According to r2SCAN, Ir6CdSn2B3 [P-62m] has a theoretical band gap of 0.0 eV.
According to HSE06, TaSbO5 [P21/c] has a theoretical band gap of 2.7 eV.